When tetragonal Zr₄HfC₅ (I4/mmm, tetragonal) is calculated with Eliashberg theory (on r2SCAN's linear response, with PBEsol's spin-orbit correction), the linear specific heat coefficient γ_el (r2SCAN, incl. any SOC correction) is 3.03 mJ/(mol K²), the T_c (anisotropic Eliashberg, r2SCAN, any SOC correction included) is 0.0 K, the electron-phonon coupling strength is 0.18, the superconducting critical temperature T_c from the isotropic Eliashberg equations is 0.0 K, the λ × mean-squared phonon energy from r2SCAN (SOC correction included, if any) is 452 meV² and the logarithmic average phonon frequency ω_log in r2SCAN, including any spin-orbit correction is 40.7 meV.
We ran Eliashberg theory (on r2SCAN's linear response, with PBEsol's spin-orbit correction) on W2AlSi3 (P4mm) and found that its linear specific heat coefficient γ_el (r2SCAN, incl. any SOC correction) is 5.87 mJ/(mol K²), its T_c (anisotropic Eliashberg, r2SCAN, any SOC correction included) is 0.0 K, its electron-phonon coupling strength is 0.28, its superconducting critical temperature T_c (isotropic Migdal–Eliashberg, r2SCAN, with any spin–orbit coupling correction) is 0.0 K, its λ × mean-squared phonon energy from r2SCAN (SOC correction included, if any) is 275 meV² and its electron-phonon-coupling-weighted log-average phonon energy is 25.0 meV.
We ran r2SCAN with the coupling to phonons on orthorhombic TcV₃B₄ (Pmm2, orthorhombic) and found that its linear specific heat coefficient γ_el (r2SCAN, incl. any SOC correction) is 11.63 mJ/(mol K²).
When tetragonal Ni₂HfSi₂ (I4/mmm, tetragonal) is calculated with Eliashberg theory (on r2SCAN's linear response, with PBEsol's spin-orbit correction), the linear specific heat coefficient γ_el (r2SCAN, incl. any SOC correction) is 7.14 mJ/(mol K²), the T_c (anisotropic Eliashberg, r2SCAN, any SOC correction included) is 0.0 K, the electron-phonon coupling strength is 0.30, the superconducting critical temperature T_c from the isotropic Eliashberg equations is 0.0 K, the λ × mean-squared phonon energy from r2SCAN (SOC correction included, if any) is 197 meV² and the logarithmic average phonon frequency ω_log in r2SCAN, including any spin-orbit correction is 19.0 meV.
When trigonal Zr₂YN₃ (P-3m1, trigonal) (spin-orbit: if heavy) is calculated with r2SCAN with the coupling to phonons, the linear specific heat coefficient γ_el (r2SCAN, incl. any SOC correction) is 6.08 mJ/(mol K²).
We ran r2SCAN with the coupling to phonons on rhombohedral Pd₇Ba₂ (R-3m, rhombohedral) and found that its linear specific heat coefficient γ_el (r2SCAN, incl. any SOC correction) is 21.14 mJ/(mol K²).
When tetragonal dizirconium silicide (I4/mcm, tetragonal) is calculated with r2SCAN with the coupling to phonons, the linear specific heat coefficient γ_el (r2SCAN, incl. any SOC correction) is 3.74 mJ/(mol K²).
When orthorhombic RhZr (Cmcm, orthorhombic) is calculated with r2SCAN with the coupling to phonons, the linear specific heat coefficient γ_el (r2SCAN, incl. any SOC correction) is 4.98 mJ/(mol K²).
We ran r2SCAN with the coupling to phonons on hexagonal Al₂Ba₃Ge₃ (P-62m, hexagonal) (spin-orbit: if heavy) and found that its linear specific heat coefficient γ_el (r2SCAN, incl. any SOC correction) is 11.14 mJ/(mol K²).
We ran Eliashberg theory (on r2SCAN's linear response, with PBEsol's spin-orbit correction) on monoclinic PtLa₂Si₂ (C2/m, monoclinic) and found that its linear specific heat coefficient γ_el (r2SCAN, incl. any SOC correction) is 6.33 mJ/(mol K²), its T_c (anisotropic Eliashberg, r2SCAN, any SOC correction included) is 0.2 K, its electron-phonon coupling strength is 0.39, its superconducting critical temperature T_c from the isotropic Eliashberg equations is 0.2 K, its intrinsic London penetration depth from r²SCAN, with any correction for spin-orbit coupling is 141 nm and its r2SCAN superconducting coherence length in the clean limit, including any spin-orbit correction is 1301 nm.
We ran Eliashberg theory (on r2SCAN's linear response, with PBEsol's spin-orbit correction) on hexagonal GaPtZr (P-62c, hexagonal) and found that its linear specific heat coefficient γ_el (r2SCAN, incl. any SOC correction) is 3.08 mJ/(mol K²), its T_c (anisotropic Eliashberg, r2SCAN, any SOC correction included) is 0.3 K, its λ_ep (r2SCAN, with any SOC correction) is 0.40, its superconducting critical temperature T_c (isotropic Migdal–Eliashberg, r2SCAN, with any spin–orbit coupling correction) is 0.2 K, its intrinsic London penetration depth from r²SCAN, with any correction for spin-orbit coupling is 149 nm and its r2SCAN superconducting coherence length in the clean limit, including any spin-orbit correction is 976 nm.
We ran r2SCAN with the coupling to phonons on Sc2GeS (R-3m) and found that its linear specific heat coefficient γ_el (r2SCAN, incl. any SOC correction) is 2.18 mJ/(mol K²).
We ran r2SCAN with the coupling to phonons on hexagonal ZnTi₂N (P6₃/mmc, hexagonal) (spin-orbit: if heavy) and found that its linear specific heat coefficient γ_el (r2SCAN, incl. any SOC correction) is 6.31 mJ/(mol K²).
We ran Eliashberg theory (on r2SCAN's linear response, with PBEsol's spin-orbit correction) on TaMoB2 (Amm2) and found that its linear specific heat coefficient γ_el (r2SCAN, incl. any SOC correction) is 5.56 mJ/(mol K²), its T_c (anisotropic Eliashberg, r2SCAN, any SOC correction included) is 3.7 K, its electron-phonon coupling strength is 0.55, its superconducting critical temperature T_c from the isotropic Eliashberg equations is 3.5 K, its superconducting gap variation across the Fermi surface (r2SCAN, SOC-corrected where applicable) is 26 % and its intrinsic London penetration depth from r²SCAN, with any correction for spin-orbit coupling is 42 nm.
We ran r2SCAN with the coupling to phonons on D022 titanium trialuminide (spin-orbit: if heavy) and found that its linear specific heat coefficient γ_el (r2SCAN, incl. any SOC correction) is 4.34 mJ/(mol K²).
When tetragonal Bi₄Ca₁₀O₃ (I4/mmm, tetragonal) is calculated with Eliashberg theory (on r2SCAN's linear response, with PBEsol's spin-orbit correction), the linear specific heat coefficient γ_el (r2SCAN, incl. any SOC correction) is 22.30 mJ/(mol K²), the T_c (anisotropic Eliashberg, r2SCAN, any SOC correction included) is 0.1 K, the electron-phonon coupling strength is 0.30, the superconducting critical temperature T_c (isotropic Migdal–Eliashberg, r2SCAN, with any spin–orbit coupling correction) is 0.0 K, the λ × mean-squared phonon energy from r2SCAN (SOC correction included, if any) is 114 meV² and the logarithmic average phonon frequency ω_log in r2SCAN, including any spin-orbit correction is 13.9 meV.
When Ta2Ru3Pd3 (Pmmm) is calculated with Eliashberg theory (on r2SCAN's linear response, with PBEsol's spin-orbit correction), the linear specific heat coefficient γ_el (r2SCAN, incl. any SOC correction) is 14.39 mJ/(mol K²), the T_c (anisotropic Eliashberg, r2SCAN, any SOC correction included) is 0.0 K, the λ_ep (r2SCAN, with any SOC correction) is 0.32, the superconducting critical temperature T_c (isotropic Migdal–Eliashberg, r2SCAN, with any spin–orbit coupling correction) is 0.0 K, the λ × mean-squared phonon energy is 126 meV² and the logarithmic average phonon frequency ω_log in r2SCAN, including any spin-orbit correction is 18.2 meV.
We ran r2SCAN with the coupling to phonons on rhombohedral Y₈P₃S₄ (R-3m, rhombohedral) (spin-orbit: if heavy) and found that its linear specific heat coefficient γ_el (r2SCAN, incl. any SOC correction) is 14.29 mJ/(mol K²).
We ran r2SCAN with the coupling to phonons on orthorhombic RhLa₃Se₂ (Immm, orthorhombic) (spin-orbit: if heavy) and found that its linear specific heat coefficient γ_el (r2SCAN, incl. any SOC correction) is 17.61 mJ/(mol K²).
When orthorhombic La₃As₂Cl (Immm, orthorhombic) is calculated with r2SCAN with the coupling to phonons, the linear specific heat coefficient γ_el (r2SCAN, incl. any SOC correction) is 8.55 mJ/(mol K²).
We ran r2SCAN with the coupling to phonons on Sr4GaSi3 (Pmm2) and found that its linear specific heat coefficient γ_el (r2SCAN, incl. any SOC correction) is 5.36 mJ/(mol K²).
We ran Eliashberg theory (on r2SCAN's linear response, with PBEsol's spin-orbit correction) on orthorhombic PtTc₅Zr₆ (Immm, orthorhombic) and found that its linear specific heat coefficient γ_el (r2SCAN, incl. any SOC correction) is 22.60 mJ/(mol K²), its T_c (anisotropic Eliashberg, r2SCAN, any SOC correction included) is 0.0 K, its electron-phonon coupling strength is 0.31, its superconducting critical temperature T_c from the isotropic Eliashberg equations is 0.0 K, its λ × mean-squared phonon energy from r2SCAN (SOC correction included, if any) is 135 meV² and its logarithmic average phonon frequency ω_log in r2SCAN, including any spin-orbit correction is 19.4 meV.
When trigonal digallium monosulfide (P-3m1, trigonal) is calculated with r2SCAN with the coupling to phonons, the linear specific heat coefficient γ_el (r2SCAN, incl. any SOC correction) is 3.74 mJ/(mol K²).
We ran r2SCAN with the coupling to phonons on tetragonal ZnBa₂ (I4/mmm, tetragonal) and found that its linear specific heat coefficient γ_el (r2SCAN, incl. any SOC correction) is 11.96 mJ/(mol K²).
We ran Eliashberg theory (on r2SCAN's linear response, with PBEsol's spin-orbit correction) on orthorhombic AlPtY (Pnma, orthorhombic) and found that its linear specific heat coefficient γ_el (r2SCAN, incl. any SOC correction) is 4.31 mJ/(mol K²), its T_c (anisotropic Eliashberg, r2SCAN, any SOC correction included) is 0.1 K, its electron-phonon coupling strength is 0.37, its superconducting critical temperature T_c (isotropic Migdal–Eliashberg, r2SCAN, with any spin–orbit coupling correction) is 0.1 K, its intrinsic London penetration depth from r²SCAN, with any correction for spin-orbit coupling is 73 nm and its r2SCAN superconducting coherence length in the clean limit, including any spin-orbit correction is 4027 nm.
When orthorhombic Zn₃Rh₄La₂ (Cmce, orthorhombic) is calculated with r2SCAN with the coupling to phonons, the linear specific heat coefficient γ_el (r2SCAN, incl. any SOC correction) is 12.97 mJ/(mol K²).
We ran r2SCAN with the coupling to phonons on delta′-dititanium nitride and found that its linear specific heat coefficient γ_el (r2SCAN, incl. any SOC correction) is 3.90 mJ/(mol K²).
When tetragonal thorium monoselenide (P4/nmm, tetragonal) is calculated with Eliashberg theory (on r2SCAN's linear response, with PBEsol's spin-orbit correction), the linear specific heat coefficient γ_el (r2SCAN, incl. any SOC correction) is 4.25 mJ/(mol K²), the T_c (anisotropic Eliashberg, r2SCAN, any SOC correction included) is 0.0 K, the electron-phonon coupling strength is 0.38, the superconducting critical temperature T_c from the isotropic Eliashberg equations is 0.0 K, the λ × mean-squared phonon energy from r2SCAN (SOC correction included, if any) is 47 meV² and the logarithmic average phonon frequency ω_log in r2SCAN, including any spin-orbit correction is 7.5 meV. Experimentally, ThSe (Fm-3m) has a superconducting temperature of 1.7 K.
We ran r2SCAN with the coupling to phonons on BaSi (Cmcm) and found that its linear specific heat coefficient γ_el (r2SCAN, incl. any SOC correction) is 1.44 mJ/(mol K²).
We ran Eliashberg theory (on r2SCAN's linear response, with PBEsol's spin-orbit correction) on orthorhombic Pt₃La₂Si (Pmm2, orthorhombic) and found that its linear specific heat coefficient γ_el (r2SCAN, incl. any SOC correction) is 12.40 mJ/(mol K²), its T_c (anisotropic Eliashberg, r2SCAN, any SOC correction included) is 2.3 K, its λ_ep (r2SCAN, with any SOC correction) is 0.61, its superconducting critical temperature T_c (isotropic Migdal–Eliashberg, r2SCAN, with any spin–orbit coupling correction) is 1.8 K, its superconducting gap variation across the Fermi surface (r2SCAN, SOC-corrected where applicable) is 72 % and its intrinsic London penetration depth from r²SCAN, with any correction for spin-orbit coupling is 76 nm.
We ran r2SCAN with the coupling to phonons on orthorhombic Cd₂Cu (Fddd, orthorhombic) and found that its linear specific heat coefficient γ_el (r2SCAN, incl. any SOC correction) is 2.26 mJ/(mol K²).
We ran r2SCAN with the coupling to phonons on orthorhombic Y₃Se₄ (Cmmm, orthorhombic) and found that its linear specific heat coefficient γ_el (r2SCAN, incl. any SOC correction) is 5.14 mJ/(mol K²).